At the r2SCAN+rVV10 level, Zr2N2S in P-3m1 shows a formation enthalpy of -2.0 eV atom⁻¹.